- V_O + H near the interface of a-HfO2 on a-Al2O3, 0.9 angstroms inside the HfO2 (amorphous) from interface 1: HISS (remark: one site in one model; its depth differs with its charge; not checked against measurements) E_bind of H (isolated-atom reference, positive = stable against loss of the atom), EF at the amorphous HfO2 CBM 3.79 eV
- an O vacancy with added H near the interface of amorphous SiO2 on amorphous InGaZnO4 (model 2), 0.4 Å into the amorphous SiO2 from interface 1: HISS (remark: one site in one model; not checked against measurements) binding energy Eb referenced to an isolated H atom, positive for a bound state, with the defect charge unchanged at -1 2.76 eV
- an N dangling bond (backed by two Si and one Ga) with added H near the interface of Si3N4 on the polar faces of GaN, 1.3 Å into the amorphous Si3N4 from interface 1, the Ga face, (0001), of GaN against Si3N4: HSE06 (remark: one site in one model; the carrier is trapped on other atoms nearby; a lower structure may be missing; a form with H as a separate proton is probably lower; not checked against measurements) binding energy Eb referenced to an isolated H atom, positive for a bound state, with the defect charge unchanged at 0 4.51 eV
- H-decorated P_Si near the (001) Si–HfO2 interface, 3.1 Å below the upper HfO2/Si(001) interface (interface 1), in the Si: HSE06 (remark: one site in one model; its depth differs with its charge; not checked against measurements) binding energy Eb referenced to an isolated H atom, positive for a bound state, with the defect charge unchanged at +1 0.97 eV, binding energy Eb referenced to an isolated H atom, positive for a bound state, with the defect charge unchanged at 0 2.03 eV, E_bind (isolated H atom reference, EF = E_VBM(Si), > 0 if bound) 3.31 eV, energy gained on binding a free hydrogen atom when the Fermi level lies at silicon mid-gap 2.75 eV, hydrogen binding energy referenced to the free atom for a Fermi level at the silicon conduction band edge (positive when bound) 2.18 eV
- near-interface Si2O≡Si• center with added H in HfSiO4/Si(001), 0.7 Å below the upper HfSiO4/Si(001) interface (interface 1), in the Si: r2SCAN (remark: one site in one model; a lower structure may be missing; the same calculation in HSE06 missed its lab check) binding energy Eb referenced to an isolated H atom, positive for a bound state, with the defect charge unchanged at 0 3.57 eV, E_bind (isolated H atom reference, EF = E_VBM(Si), > 0 if bound) 3.52 eV, energy gained on binding a free hydrogen atom when the Fermi level lies at silicon mid-gap 3.57 eV, hydrogen binding energy referenced to the free atom for a Fermi level at the silicon conduction band edge (positive when bound) 3.57 eV
- V_O+H near the SiO2/4H-SiC polar-face interfaces, in a-SiO2 5.0 Å from interface 1, the Si-face 4H-SiC(0001)/a-SiO2 interface: r2SCAN (remark: one site in one model; the passivant doesn't stay bonded at the defect; its depth differs with its charge; not checked against measurements) binding energy Eb referenced to an isolated H atom, positive for a bound state, with the defect charge unchanged at +2 1.80 eV
- an O vacancy with added H near the interface of amorphous ZrO2 on amorphous Al2O3, 0.1 Å into the amorphous Al2O3 from interface 1: HSE06 (remark: one site in one model; the defect moves or rebonds away from this site; a lower structure may be missing; the passivant doesn't stay bonded at the defect; a nearby site is lower; a lower state of another sort isn't counted; includes a wider rearrangement of the stack; not checked against measurements) binding energy Eb referenced to an isolated H atom, positive for a bound state, with the defect charge unchanged at +2 0.37 eV
- oxygen vacancy with incorporated hydrogen near the interface of amorphous HfO2 on amorphous SiO2, model 2, 0.3 angstroms inside the HfO2 (amorphous) from interface 1: HSE06 (remark: one site in one model; a lower structure may be missing; the passivant doesn't stay bonded at the defect; an unsure charge correction; not checked against measurements) Eb(H) at EF = EV of a-HfO2 (vs. free H atom, Eb > 0 means bound) 5.12 eV